Calculated properties

[N12] K2NaScF6, slab model of the (100) surface, film thickness ~12 Å: electron affinity = 1.8 eV
[DFT (LDA)] Sb6STe8 [No. 8], two-dimensional (2D) nanosheet, 1L (remark: doubtful): electron affinity = 4.5 eV
[r²SCAN+SOC] CsAuClF2 [No. 12], (100) surface, 9.4 Å thin film: electron affinity = 4.7 eV
[HSEsol] Cs2AuH5 [No. 107], (100) surface, 9.3 Å thin film: electron affinity = 1.2 eV
[hybrid DFT (HSE06)] Sr2CoTcO6 [I4/m], (100) surface, 8.2 Å film (remark: not the ground state): electron affinity = 4.0 eV
[DFT (r2SCAN)] BaCaCdAsBi [No. 36], (110) surface, 8.9 Å thin film: electron affinity = 2.5 eV
[DFT-PBEsol] ZrTaO4 [No. 14], (001) surface, 10.5 Å thin film: electron affinity = 3.7 eV
[MS0] Hf4S7Se [No. 8], two-dimensional (2D) nanosheet, 1L: electron affinity = 5.1 eV
[DFT-PBEsol] InGa2AlP4 [No. 156], (11-20) surface, 9.8 Å thin film: electron affinity = 4.0 eV
[DFT (r2SCAN)] Tl3AsSe3 [R3m], (11-20) surface, 4.9 Å film: electron affinity = 2.6 eV
[HSE06+D3] HfZrS3Se [No. 12], two-dimensional (2D) nanosheet, 1L: electron affinity = 5.1 eV
[DFT-PBEsol] Mg2NF [No. 141], (110) surface, 8.9 Å thin film: electron affinity = 3.3 eV
[HISS] MgHfNi2Bi2 [I-42d], (110) surface, 4.4 Å film: electron affinity = 3.6 eV
[DFT (r2SCAN)] Sr2MnTeO6 [No. 87], (100) surface, 11.2 Å thin film (remark: not the ground state): electron affinity = 4.6 eV
[DFT (r2SCAN)] CoVO4 [C2/m], (001) surface, 17.8 Å film: electron affinity = 5.5 eV
[mTASK] RbAuS2 [No. 127], (101) surface, 14.5 Å thin film: electron affinity = 2.7 eV
[SCAN] CoTeI [P21/m], sheet, 1 layer: electron affinity = 4.1 eV
[DFT (LDA)] low-cristobalite AlPO4 [No. 20], (110) surface, 10.2 Å thin film: electron affinity = 3.2 eV
[DFT-PBEsol] AgMnO4 [No. 14], (010) surface, 4.2 Å thin film: electron affinity = 5.4 eV
[hybrid DFT (HSE06)] Cu2FeAlO4 [No. 164], (10-10) surface, 4.9 Å thin film (remark: doubtful: this k-mesh is coarse for a metal): electron affinity = 3.9 eV
[rVV10] Hf3SnS8 [No. 10], two-dimensional (2D) nanosheet, 1L: electron affinity = 5.8 eV
[r²SCAN-L] AcAt3, (0001) film, about 12 Å thick, with Br for the outermost At: electron affinity = 2.7 eV
[r²SCAN+rVV10] LiC2HO2 [No. 2], (010) surface, 9.4 Å thin film: electron affinity = 3.2 eV
[DFT (r2SCAN)] Sn2Se3S, two-dimensional (2D) nanosheet: electron affinity = 5.3 eV